Relaxed structures from a DFT study of these cases:
- an O vacancy with 2 La in place of 2 Hf beside it near the interface of amorphous HfO2 on amorphous SiO2
- an O vacancy near the interface of amorphous HfO2 on amorphous SiO2

They can include metastable forms and reference structures, such as a clean host or a free molecule. Learned potentials proposed many of the starting structures, and made any amorphous part.

A periodic cell (Hf38La2O149Si35, charge -2), relaxed in r2SCAN:
224
Lattice="11 0 0 0 11 0 0 0 24.3671" pbc="T T T"
O 7.281 3.85 0.027
Si 8.101 2.429 0.077
Hf 8.021 7.5 0.083
Hf 3.378 10.626 0.118
O 1.438 3.107 0.396
O 0.855 8.681 0.573
O 7.028 1.392 0.766
O 9.464 2.735 0.904
Hf 4.348 7.437 1.002
O 1.707 0.179 1.105
Hf 10.929 4.393 1.064
O 6.213 8.088 1.063
O 9.087 8.927 1.221
Hf 7.288 10.208 1.414
Hf 10.812 10.397 1.399
O 3.989 0.833 1.73
O 8.511 6.459 1.796
O 3.635 9.226 1.812
O 8.984 0.254 1.956
Hf 2.231 1.964 2.023
O 0.729 5.837 2.117
O 3.986 3.262 2.273
Hf 5.638 2.026 2.37
O 3.317 6.621 2.529
O 0.245 1.293 2.679
O 9.713 4.285 2.826
O 7.406 3.032 2.943
O 5.68 5.362 2.935
O 0.112 9.017 2.941
O 5.904 10.975 2.857
Hf 9.382 1.998 3.015
Hf 9.202 8.074 3.127
O 7.527 9.155 3.134
O 1.459 3.475 3.239
Hf 7.611 5.132 3.158
Hf 1.537 7.514 3.237
Hf 3.874 10.445 3.4
Hf 3.813 4.85 3.625
O 2.65 0.971 3.856
Hf 0.172 4.827 4.22
O 10.736 6.91 4.206
O 5.386 2.138 4.341
O 8.235 1.028 4.393
O 8.004 6.735 4.402
O 2.765 8.798 4.36
O 2.014 5.851 4.592
O 10.264 2.795 4.78
Hf 1.301 2.005 4.99
O 9.249 8.938 5.121
La 7.093 10.015 5.137
O 3.287 3.395 5.197
O 7.164 4.528 5.162
Hf 7.217 2.467 5.284
O 4.542 10.561 5.312
O 5.591 8.027 5.431
O 4.496 5.499 5.488
O 0.297 0.389 5.554
O 9.864 5.23 5.804
Hf 6.33 6.24 5.926
O 0.989 3.848 6.014
Hf 9.676 7.249 6.033
Hf 4.433 1.734 6.143
Hf 3.814 8.752 6.194
Hf 2.663 5.024 6.541
O 2.393 1.552 6.74
Hf 9.95 3.506 6.822
O 8.393 2.316 6.897
O 0.184 8.125 7.022
O 3.059 7.035 7.108
O 7.972 6.988 7.102
Hf 0.217 10.226 7.063
O 5.599 2.988 7.341
O 2.349 9.585 7.509
O 4.681 0.465 7.739
O 4.968 8.816 7.924
O 9.38 10.446 7.91
O 1.091 5.701 7.967
O 5.838 5.875 8.033
O 3.212 3.809 8.127
La 6.955 0.856 8.244
O 0.131 3.11 8.392
O 9.127 4.568 8.355
Hf 1.631 7.671 8.52
O 0.679 0.506 8.552
Hf 1.904 2.175 8.564
Hf 7.894 6.102 8.927
Hf 5.097 4.007 9.121
Hf 3.929 10.316 9.158
Hf 4.978 7.439 9.41
Hf 10.943 4.894 9.464
O 9.764 6.643 9.524
O 0.391 9.039 9.602
O 3.195 1.222 9.731
O 3.177 8.408 9.695
O 5.945 10.255 9.842
Hf 10.123 10.911 9.806
O 8.651 1.384 9.857
O 3.96 5.801 9.922
O 6.99 7.618 9.902
O 6.947 4.648 10.029
O 5.96 2.285 10.088
O 1.452 3.726 10.474
O 1.162 6.417 10.501
Hf 7.955 3.006 10.752
O 9.1 9.367 10.818
O 4.03 3.672 11.033
O 9.825 3.811 11.003
Hf 10.53 7.828 11.004
O 0.09 1.006 11.133
Hf 7.085 9.306 11.163
Hf 2.7 5.174 11.423
O 3.859 10.572 11.44
Hf 4.207 1.725 11.486
O 5.106 8.254 11.458
Hf 0.316 2.743 11.933
O 9.125 6.706 12.058
O 7.368 10.945 12.243
Si 4.209 9.285 12.343
O 2.449 1.966 12.495
O 7.781 2.526 12.616
O 0.417 8.018 12.753
O 5.412 1.561 13.031
O 1.099 4.444 13.037
O 3.57 5.96 13.054
O 7.305 8.198 13.096
Si 6.981 1.21 13.151
O 2.969 8.682 13.182
Si 8.477 7.08 13.444
O 5.281 9.736 13.524
O 0.335 2.044 13.843
O 1.641 10.802 13.824
Si 1.797 1.391 13.886
O 7.751 5.867 14.23
O 9.696 4.163 14.295
Si 0.082 7.646 14.274
Si 6.224 8.672 14.27
Si 4.362 6.068 14.436
Si 2.2 9.429 14.406
Si 0.294 4.592 14.457
O 9.478 7.839 14.48
O 5.413 7.327 14.587
O 7.439 0.919 14.681
O 5.098 4.625 14.654
O 0.428 6.167 14.766
O 2.79 1.807 15.078
O 1.008 8.636 15.148
Si 8.45 4.742 15.169
O 7.161 9.376 15.389
O 3.294 9.708 15.548
O 7.262 3.799 15.783
O 0.781 3.902 15.838
O 3.493 6.288 15.814
Si 7.813 10.839 15.791
Si 5.644 3.891 15.994
O 9.402 10.932 16.157
O 5.005 2.424 16.28
O 9.193 5.423 16.43
Si 3.472 1.954 16.524
O 0.473 1.437 16.895
Si 1 2.983 17.128
Si 3.471 10.027 17.101
O 7.151 0.219 17.209
O 5.094 4.777 17.261
Si 4.199 6.143 17.273
O 3.269 0.599 17.374
Si 10.138 0.658 17.419
O 2.602 3.023 17.378
O 5.01 9.793 17.393
O 5.289 7.289 17.608
Si 8.996 5.71 17.99
O 2.564 9.053 18.002
O 9.269 1.829 18.159
O 7.66 6.526 18.205
Si 6.273 10.309 18.186
O 3.053 6.398 18.397
O 0.253 3.504 18.475
O 10.262 6.549 18.514
O 10.43 10.555 18.574
Si 6.475 7.443 18.691
O 7.018 8.964 18.688
O 8.782 4.329 18.787
Si 9.78 3.099 19.034
Si 2.66 7.839 19.076
O 5.92 0.228 19.45
O 1.238 7.692 19.771
Si 10.71 7.235 19.901
Si 9.891 10.181 20.068
O 5.999 6.992 20.17
O 3.745 8.296 20.193
O 9.835 8.57 20.198
O 8.416 10.791 20.31
Si 7.013 0.543 20.593
O 7.24 2.132 20.644
O 9.747 2.821 20.634
O 10.533 6.143 21.086
Si 4.802 7.506 21.142
O 10.895 10.814 21.156
Si 8.387 2.862 21.523
O 4.008 6.241 21.748
O 7.883 4.35 21.881
O 6.359 0.039 21.957
O 5.449 8.562 22.192
O 1.073 1.739 22.482
Si 0.478 0.212 22.609
O 2.737 3.98 22.642
O 5.336 4.191 22.661
Si 10.709 6.478 22.675
O 1.122 7.327 22.682
O 8.533 2.043 22.918
Si 3.968 5.051 22.872
Si 6.182 9.798 22.947
O 1.751 10.111 22.874
Si 6.818 4.698 23.068
O 9.507 7.382 23.166
Si 2.169 2.61 23.324
O 6.848 6.24 23.415
O 10.763 5.174 23.646
Si 1.645 8.549 23.576
O 3.308 1.556 23.727
O 7.577 9.422 23.661
O 10.491 10.992 23.831
O 3.255 8.471 23.858
O 5.366 10.369 24.224
O 3.954 5.772 24.301

A periodic cell (Hf38La2O149Si35, charge -2), relaxed in r2SCAN:
224
Lattice="11 0 0 0 11 0 0 0 24.3671" pbc="T T T"
Si 7.942 2.427 0.137
Hf 8.067 7.391 0.139
Hf 3.359 10.803 0.17
O 1.266 3.246 0.521
O 0.869 8.708 0.603
O 6.955 1.347 0.88
Hf 4.347 7.597 0.893
O 9.293 2.86 0.97
O 1.654 0.271 1.129
Hf 10.576 4.633 1.096
O 6.267 7.984 1.169
O 9.109 8.752 1.339
Hf 10.797 10.457 1.357
O 8.724 5.862 1.457
Hf 7.241 10.149 1.468
O 3.935 0.946 1.822
O 3.46 9.27 1.829
O 8.966 0.223 1.874
Hf 2.161 2.061 2.08
O 0.699 5.824 2.207
O 3.474 6.678 2.438
O 4.165 3.39 2.55
O 0.151 1.35 2.664
Hf 5.652 1.975 2.709
O 5.779 10.853 2.83
O 7.368 3.087 2.906
Hf 9.297 1.988 3.021
O 0.2 9.224 2.977
O 9.82 4.167 3.145
Hf 1.598 7.646 3.086
Hf 7.896 5.036 3.248
O 7.548 9.181 3.207
Hf 9.322 8.367 3.368
O 1.511 3.407 3.451
Hf 3.707 10.428 3.475
Hf 3.992 5.079 3.71
O 5.974 5.508 3.715
O 2.508 0.978 3.896
O 8.361 0.778 4.294
Hf 0.421 4.979 4.292
O 8.387 6.743 4.314
O 10.934 7.123 4.284
O 2.719 8.666 4.372
O 2.188 5.966 4.527
O 5.439 1.706 4.677
Hf 1.285 2.028 5.122
O 10.224 2.457 5.066
La 6.694 10.191 5.073
O 3.819 3.799 5.332
O 9.334 9.192 5.29
O 4.413 10.165 5.272
O 7.741 4.46 5.419
O 5.976 8.013 5.497
O 4.399 6.154 5.631
O 0.486 0.208 5.813
Hf 6.47 6.154 5.818
Hf 9.417 0.423 5.936
O 1.292 3.939 5.878
O 10.257 5.37 5.968
Hf 9.834 7.333 6.111
Hf 4.013 8.328 6.103
Hf 4.564 2.213 6.414
Hf 9.217 3.673 6.543
Hf 2.763 5.132 6.638
O 2.529 1.716 6.728
O 8.553 1.897 6.974
O 8.099 6.861 7.046
O 0.367 8.043 7.184
Hf 0.688 10.077 7.416
O 4.945 0.484 7.471
O 3.159 7.015 7.494
O 2.652 9.628 7.46
O 5.894 3.034 7.661
O 5.071 8.783 7.849
O 9.651 10.535 7.9
O 5.891 5.861 8.048
O 0.078 3.091 8.062
O 3.423 3.788 8.051
O 1.237 5.578 8.083
La 7.101 0.815 8.333
O 8.893 4.359 8.425
Hf 1.892 2.296 8.591
O 0.945 0.522 8.825
Hf 1.705 7.482 8.808
Hf 7.854 6.098 8.931
Hf 4.006 10.366 8.908
Hf 5.164 4.053 9.311
Hf 10.852 4.683 9.279
O 9.81 6.54 9.394
Hf 4.973 7.463 9.373
O 3.442 1.315 9.532
O 0.451 8.995 9.622
O 3.249 8.512 9.732
O 5.964 10.244 9.805
O 7.002 7.641 9.868
Hf 10.179 10.909 9.885
O 8.725 1.366 9.978
O 3.933 5.84 9.992
O 6.942 4.733 10.201
O 6.009 2.324 10.287
O 1.427 3.602 10.329
O 1.155 6.367 10.552
Hf 7.969 3.024 10.804
O 9.102 9.336 10.763
O 9.875 3.797 10.991
Hf 10.453 7.741 10.96
O 3.98 3.668 11.073
Hf 7.067 9.31 11.156
O 0.025 0.903 11.347
O 5.136 8.268 11.445
O 3.87 10.611 11.395
Hf 4.248 1.68 11.451
Hf 2.665 5.145 11.476
Hf 0.333 2.699 11.926
O 9.038 6.684 12.003
O 7.368 10.94 12.248
Si 4.199 9.311 12.279
O 2.437 1.94 12.44
O 7.821 2.519 12.662
O 0.367 7.97 12.68
O 5.415 1.562 13.034
O 1.117 4.431 12.995
O 3.55 5.96 13.068
O 7.295 8.204 13.101
O 2.934 8.722 13.101
Si 6.982 1.209 13.16
Si 8.444 7.061 13.421
O 5.256 9.737 13.496
Si 1.835 1.432 13.881
O 0.386 2.124 13.879
O 1.664 10.847 13.908
O 7.74 5.844 14.215
Si 0.084 7.613 14.216
O 9.703 4.162 14.296
Si 6.198 8.684 14.257
Si 0.31 4.554 14.442
Si 4.359 6.065 14.443
O 9.48 7.793 14.438
Si 2.215 9.429 14.376
O 5.401 7.329 14.575
O 7.406 0.916 14.7
O 5.1 4.626 14.664
O 0.454 6.141 14.706
O 2.848 1.913 15.028
O 1.007 8.62 15.07
Si 8.456 4.743 15.171
O 7.122 9.383 15.394
O 3.332 9.618 15.519
O 7.27 3.803 15.795
O 3.488 6.284 15.818
Si 7.776 10.842 15.814
O 0.784 3.933 15.863
Si 5.652 3.899 16.007
O 9.367 10.949 16.173
O 5.018 2.434 16.315
O 9.189 5.44 16.429
Si 3.474 1.978 16.504
O 0.441 1.464 16.884
Si 0.99 2.996 17.148
Si 3.459 10.013 17.062
O 7.122 0.219 17.238
O 3.222 0.587 17.274
O 5.101 4.791 17.27
Si 4.203 6.155 17.272
Si 10.108 0.692 17.422
O 2.595 3.015 17.39
O 4.98 9.811 17.441
O 5.296 7.306 17.581
Si 8.998 5.738 17.99
O 2.528 9.06 17.96
O 9.244 1.862 18.174
O 7.65 6.532 18.213
Si 6.252 10.313 18.227
O 3.069 6.422 18.404
O 0.252 3.495 18.512
O 10.251 6.609 18.494
O 10.412 10.597 18.58
Si 6.459 7.446 18.692
O 7.004 8.966 18.712
O 8.805 4.369 18.81
Si 9.767 3.115 19.07
Si 2.663 7.872 19.055
O 5.904 0.209 19.508
O 1.249 7.714 19.756
Si 10.715 7.286 19.881
Si 9.895 10.236 20.082
O 5.951 6.983 20.159
O 3.757 8.374 20.15
O 9.866 8.627 20.21
O 8.406 10.803 20.351
Si 6.992 0.523 20.655
O 7.191 2.113 20.714
O 9.692 2.82 20.669
O 10.525 6.2 21.067
Si 4.761 7.537 21.119
O 10.904 10.92 21.14
Si 8.342 2.853 21.584
O 3.877 6.322 21.703
O 7.829 4.344 21.908
O 6.358 -0.001 22.027
O 5.446 8.525 22.213
Si 0.434 0.322 22.613
O 0.978 1.868 22.567
O 5.228 4.287 22.552
Si 10.681 6.598 22.641
O 1.052 7.516 22.628
O 2.608 4.112 22.727
Si 3.88 5.148 22.845
O 1.724 10.262 22.912
O 8.475 2.047 22.992
Si 6.713 4.699 23.05
Si 6.175 9.744 23.002
O 9.441 7.47 23.109
O 6.825 6.232 23.435
Si 2.012 2.778 23.458
O 10.777 5.324 23.635
Si 1.622 8.682 23.564
O 10.427 0.004 23.797
O 3.228 8.617 23.801
O 7.547 9.362 23.753
O 3.187 1.748 23.875
O 3.967 5.902 24.257
O 5.314 10.265 24.283
O 7.036 3.772 24.35

A periodic cell (Hf38La2O149Si35, charge -1, net moment 1 μB), relaxed in r2SCAN:
224
Lattice="11 0 0 0 11 0 0 0 24.3671" pbc="T T T"
O 7.022 3.753 0.013
Si 7.945 2.419 0.154
Hf 8.058 7.38 0.16
Hf 3.361 10.784 0.178
O 1.239 3.261 0.529
O 0.892 8.686 0.646
O 6.963 1.33 0.9
Hf 4.36 7.582 0.891
O 9.29 2.855 0.999
Hf 10.578 4.622 1.104
O 1.674 0.242 1.189
O 6.273 7.995 1.211
O 9.098 8.737 1.373
Hf 10.809 10.448 1.379
O 8.721 5.849 1.484
Hf 7.243 10.13 1.488
O 3.96 0.927 1.828
O 3.471 9.257 1.823
O 8.977 0.211 1.886
Hf 2.195 2.07 2.055
O 0.69 5.825 2.223
O 3.473 6.672 2.438
O 4.166 3.377 2.543
O 0.164 1.354 2.696
Hf 5.656 1.962 2.706
O 7.374 3.067 2.928
O 5.783 10.837 2.859
Hf 9.3 1.967 3.023
O 0.186 9.216 3.006
Hf 1.589 7.644 3.072
O 9.826 4.144 3.177
Hf 7.905 5.012 3.251
O 7.554 9.192 3.257
O 1.52 3.412 3.441
Hf 9.315 8.353 3.386
Hf 3.697 10.421 3.457
Hf 3.995 5.074 3.697
O 5.981 5.492 3.709
O 2.538 0.995 3.889
O 8.374 0.737 4.302
Hf 0.424 4.98 4.293
O 8.371 6.727 4.342
O 10.925 7.112 4.303
O 2.707 8.659 4.368
O 2.194 5.961 4.535
O 5.454 1.7 4.683
Hf 1.286 2.023 5.087
O 10.213 2.391 5.105
La 6.677 10.219 5.095
O 4.424 10.143 5.245
O 3.811 3.792 5.318
O 9.341 9.185 5.329
O 7.736 4.437 5.441
O 5.989 8.021 5.478
O 4.418 6.144 5.627
O 0.486 0.17 5.775
Hf 6.489 6.157 5.79
Hf 9.45 0.414 5.932
O 1.282 3.921 5.871
O 10.241 5.335 5.979
Hf 9.838 7.307 6.127
Hf 4.021 8.303 6.075
Hf 4.543 2.21 6.394
Hf 9.202 3.643 6.565
Hf 2.756 5.125 6.618
O 2.515 1.699 6.709
O 8.495 1.846 6.938
O 8.094 6.843 7.053
O 0.394 8.024 7.17
O 4.958 0.465 7.432
O 2.687 9.648 7.408
Hf 0.755 10.047 7.383
O 3.128 7.014 7.46
O 5.875 3.03 7.651
O 5.07 8.759 7.836
O 9.718 10.539 7.859
O 3.414 3.773 8.034
O 0.059 3.06 8.065
O 1.238 5.541 8.085
O 5.881 5.846 8.064
La 7.013 0.919 8.397
O 8.864 4.309 8.454
Hf 1.894 2.286 8.577
O 0.969 0.488 8.795
Hf 1.701 7.437 8.812
Hf 7.847 6.088 8.937
Hf 4.013 10.349 8.896
Hf 5.152 4.068 9.296
Hf 10.849 4.657 9.285
O 9.812 6.518 9.366
Hf 4.971 7.45 9.362
O 3.466 1.313 9.493
O 0.443 8.988 9.575
O 3.237 8.509 9.697
O 7.004 7.644 9.848
O 5.968 10.252 9.777
O 8.742 1.387 9.942
Hf 10.187 10.922 9.871
O 3.894 5.841 9.967
O 6.926 4.744 10.224
O 6.037 2.323 10.254
O 1.424 3.58 10.325
O 1.136 6.348 10.554
O 9.095 9.353 10.715
Hf 7.989 3.058 10.805
Hf 10.435 7.744 10.932
O 3.992 3.662 11.046
O 9.89 3.797 11.01
Hf 7.066 9.309 11.144
O 0.061 0.876 11.31
O 3.859 10.6 11.347
Hf 4.244 1.672 11.427
O 5.132 8.266 11.409
Hf 2.654 5.122 11.471
Hf 0.338 2.671 11.948
O 9.014 6.713 11.977
Si 4.189 9.305 12.245
O 7.374 10.956 12.197
O 2.438 1.941 12.4
O 7.828 2.524 12.648
O 0.349 8.003 12.637
O 5.418 1.559 12.996
O 1.112 4.402 13.008
O 3.542 5.931 13.049
Si 6.987 1.209 13.134
O 7.293 8.232 13.094
O 2.937 8.702 13.074
Si 8.439 7.083 13.411
O 5.247 9.745 13.454
Si 1.901 1.472 13.884
O 0.394 2.02 13.856
O 1.949 10.893 14.034
O 7.751 5.859 14.206
Si 0.086 7.663 14.183
Si 6.17 8.687 14.242
O 9.716 4.185 14.292
Si 4.357 6.046 14.424
O 9.482 7.821 14.414
Si 2.311 9.392 14.408
Si 0.314 4.603 14.451
O 5.391 7.316 14.513
O 7.407 0.902 14.665
O 5.114 4.62 14.652
O 0.477 6.19 14.671
O 2.87 2.163 14.956
O 0.998 8.689 15.021
Si 8.462 4.759 15.169
O 7.056 9.389 15.404
O 3.428 9.371 15.573
O 7.279 3.813 15.789
O 3.49 6.277 15.795
Si 7.709 10.852 15.823
O 0.782 3.954 15.858
Si 5.661 3.915 16.012
O 9.285 10.937 16.239
O 5.016 2.455 16.336
Si 3.458 2.022 16.447
O 9.195 5.457 16.426
O 0.375 1.485 16.863
O 3.142 0.551 17.009
Si 0.961 2.999 17.142
Si 3.413 9.975 17.064
O 6.971 0.276 17.189
Si 4.225 6.197 17.246
O 5.115 4.826 17.262
Si 10.07 0.7 17.448
O 2.564 2.974 17.411
O 5.332 7.35 17.503
O 4.859 9.844 17.673
Si 8.993 5.75 17.991
O 2.423 9.101 17.987
O 9.209 1.859 18.22
O 7.664 6.574 18.207
Si 6.218 10.365 18.266
O 3.104 6.483 18.382
O 0.221 3.509 18.499
O 10.258 6.597 18.505
Si 6.47 7.503 18.644
O 10.422 10.616 18.601
O 7.031 9.022 18.659
O 8.775 4.379 18.805
Si 9.745 3.133 19.08
Si 2.64 7.902 19.063
O 5.946 0.254 19.564
O 1.252 7.666 19.791
Si 10.71 7.273 19.894
O 5.932 7.051 20.105
Si 9.914 10.235 20.1
O 3.721 8.409 20.17
O 9.875 8.625 20.215
O 8.438 10.815 20.4
Si 7.035 0.55 20.705
O 9.709 2.868 20.688
O 7.221 2.141 20.757
O 10.501 6.195 21.086
Si 4.755 7.567 21.1
O 10.936 10.898 21.163
Si 8.371 2.886 21.616
O 3.907 6.329 21.698
O 7.846 4.369 21.961
O 6.395 0.025 22.076
O 5.457 8.543 22.204
Si 0.447 0.316 22.633
O 0.991 1.861 22.581
O 5.228 4.278 22.564
O 2.608 4.115 22.729
Si 10.665 6.595 22.655
O 1.035 7.516 22.653
Si 3.884 5.153 22.837
O 8.507 2.063 23.019
Si 6.186 9.747 23.013
O 1.738 10.259 22.958
Si 6.704 4.692 23.084
O 9.427 7.465 23.132
Si 1.999 2.796 23.471
O 6.792 6.224 23.493
Si 1.627 8.665 23.591
O 10.765 5.321 23.653
O 3.235 8.598 23.808
O 7.546 9.35 23.782
O 10.446 10.999 23.824
O 3.154 1.777 23.973
O 3.957 5.896 24.257
O 5.313 10.256 24.295

A periodic cell (Hf38La2O149Si35), relaxed in r2SCAN:
224
Lattice="11 0 0 0 11 0 0 0 24.3671" pbc="T T T"
O 6.995 3.732 0.03
Si 7.929 2.404 0.154
Hf 8.043 7.365 0.17
Hf 3.367 10.764 0.18
O 1.2 3.265 0.54
O 0.897 8.661 0.672
O 6.953 1.318 0.919
Hf 4.368 7.565 0.886
O 9.274 2.851 0.999
Hf 10.566 4.619 1.104
O 6.276 8.005 1.248
O 1.703 0.184 1.256
O 9.063 8.703 1.424
Hf 10.82 10.42 1.39
O 8.711 5.819 1.495
Hf 7.233 10.108 1.51
O 8.978 0.193 1.849
O 3.978 0.919 1.828
O 3.515 9.253 1.807
Hf 2.203 2.062 2.033
O 0.664 5.817 2.253
O 3.453 6.675 2.435
O 4.162 3.381 2.54
O 0.166 1.34 2.679
Hf 5.646 1.965 2.697
O 7.379 3.04 2.942
O 5.785 10.845 2.904
Hf 9.309 1.935 2.983
O 0.155 9.19 3.04
Hf 1.568 7.62 3.091
O 9.825 4.107 3.203
Hf 7.904 4.974 3.24
O 7.549 9.236 3.331
O 1.521 3.398 3.449
Hf 9.28 8.347 3.425
Hf 3.683 10.415 3.435
Hf 3.998 5.085 3.678
O 5.986 5.505 3.671
O 2.562 1.013 3.884
O 8.463 0.653 4.273
Hf 0.414 4.95 4.314
O 8.337 6.714 4.362
O 10.899 7.084 4.35
O 2.708 8.662 4.358
O 2.187 5.956 4.538
O 5.494 1.723 4.697
Hf 1.339 2.035 5.102
La 6.649 10.348 5.131
O 10.249 2.333 5.157
O 4.437 10.156 5.217
O 3.848 3.821 5.318
O 7.696 4.409 5.441
O 9.342 9.196 5.402
O 6.027 8.098 5.482
O 4.443 6.193 5.594
Hf 6.517 6.216 5.721
O 0.576 0.151 5.798
Hf 9.594 0.35 5.866
O 1.312 3.925 5.883
O 10.186 5.248 6.005
Hf 4.039 8.32 6.061
Hf 9.859 7.243 6.162
Hf 4.58 2.248 6.406
Hf 9.105 3.544 6.555
Hf 2.782 5.142 6.607
O 2.569 1.712 6.713
O 8.332 1.67 6.754
O 8.081 6.83 7.047
O 0.429 7.985 7.168
O 5.039 0.471 7.391
O 3.126 7.028 7.439
O 2.731 9.693 7.358
Hf 0.804 9.996 7.435
O 5.896 3.063 7.69
O 5.08 8.765 7.832
O 9.717 10.58 7.803
O 0.036 3 8.05
O 3.434 3.786 8.03
O 1.257 5.503 8.086
O 5.855 5.858 8.107
O 8.809 4.24 8.443
La 6.973 1.026 8.513
Hf 1.912 2.291 8.574
O 0.99 0.476 8.806
Hf 1.726 7.387 8.838
Hf 7.832 6.08 8.933
Hf 4.04 10.355 8.877
Hf 10.834 4.616 9.244
Hf 5.136 4.115 9.318
O 9.812 6.489 9.315
Hf 4.977 7.462 9.362
O 3.51 1.329 9.466
O 0.448 8.977 9.518
O 3.237 8.541 9.667
O 7.018 7.661 9.825
O 5.984 10.266 9.757
O 8.773 1.452 9.942
Hf 10.183 10.963 9.866
O 3.843 5.878 9.964
O 6.054 2.367 10.286
O 1.415 3.561 10.301
O 6.92 4.783 10.266
O 1.115 6.338 10.559
O 9.104 9.377 10.673
Hf 8.001 3.123 10.849
Hf 10.421 7.739 10.898
O 3.982 3.682 11.047
O 9.905 3.828 11.011
Hf 7.079 9.313 11.139
O 0.061 0.863 11.317
O 3.873 10.616 11.331
Hf 4.236 1.686 11.438
O 5.137 8.285 11.389
Hf 2.632 5.129 11.494
O 8.989 6.734 11.933
Hf 0.338 2.669 11.952
Si 4.197 9.321 12.237
O 7.379 10.983 12.158
O 2.43 1.949 12.393
O 0.334 8.009 12.595
O 7.839 2.538 12.67
O 5.425 1.569 12.986
O 1.113 4.396 13.002
O 3.531 5.942 13.05
Si 6.994 1.214 13.13
O 7.292 8.246 13.08
O 2.943 8.714 13.057
Si 8.432 7.086 13.385
O 5.257 9.757 13.442
O 0.391 2.014 13.849
Si 1.905 1.48 13.888
O 1.982 10.904 14.028
Si 0.086 7.672 14.149
O 7.75 5.856 14.169
Si 6.17 8.693 14.239
O 9.719 4.199 14.282
Si 4.354 6.053 14.425
O 9.483 7.817 14.379
Si 2.322 9.398 14.4
Si 0.314 4.615 14.452
O 5.391 7.322 14.494
O 5.108 4.626 14.644
O 0.491 6.204 14.639
O 7.412 0.881 14.651
O 2.869 2.191 14.947
O 0.991 8.706 14.982
Si 8.457 4.77 15.157
O 7.059 9.382 15.403
O 3.427 9.356 15.573
O 7.276 3.822 15.772
O 3.491 6.289 15.795
Si 7.708 10.847 15.827
O 0.778 3.965 15.856
Si 5.658 3.922 16.006
O 9.28 10.934 16.249
O 5.013 2.462 16.327
Si 3.456 2.03 16.44
O 9.181 5.482 16.41
O 0.366 1.494 16.854
O 3.134 0.551 16.977
Si 0.956 3.005 17.143
Si 3.406 9.975 17.062
O 6.953 0.281 17.179
Si 4.227 6.206 17.247
O 5.115 4.834 17.255
O 2.559 2.975 17.408
Si 10.07 0.702 17.453
O 5.336 7.358 17.499
O 4.844 9.851 17.688
Si 8.989 5.755 17.983
O 2.414 9.106 17.989
O 9.206 1.855 18.229
O 7.668 6.586 18.218
Si 6.209 10.373 18.267
O 3.107 6.492 18.383
O 0.216 3.512 18.499
O 10.262 6.588 18.502
Si 6.469 7.513 18.646
O 10.437 10.622 18.607
O 7.027 9.033 18.659
O 8.767 4.378 18.784
Si 9.738 3.137 19.079
Si 2.634 7.907 19.067
O 5.949 0.263 19.567
O 1.249 7.664 19.797
Si 10.706 7.27 19.89
O 5.926 7.06 20.106
Si 9.918 10.232 20.099
O 3.711 8.413 20.181
O 9.868 8.623 20.208
O 8.448 10.827 20.399
Si 7.041 0.553 20.704
O 9.698 2.887 20.691
O 7.213 2.145 20.768
O 10.489 6.199 21.09
Si 4.749 7.568 21.103
O 10.941 10.876 21.177
Si 8.363 2.892 21.622
O 3.904 6.328 21.707
O 7.835 4.371 21.99
O 6.412 0.012 22.078
O 5.456 8.532 22.22
Si 0.451 0.305 22.64
O 0.989 1.853 22.586
O 5.21 4.266 22.574
O 2.591 4.11 22.737
Si 10.653 6.594 22.656
O 1.019 7.52 22.663
Si 3.869 5.147 22.839
O 8.5 2.058 23.023
Si 6.194 9.74 23.015
O 1.747 10.255 22.986
Si 6.681 4.678 23.103
O 9.412 7.455 23.151
Si 1.97 2.804 23.484
O 6.758 6.207 23.539
Si 1.625 8.652 23.608
O 10.76 5.323 23.662
O 3.234 8.583 23.815
O 7.545 9.336 23.803
O 10.466 10.988 23.846
O 3.102 1.794 24.058
O 3.937 5.88 24.266
O 5.319 10.259 24.296
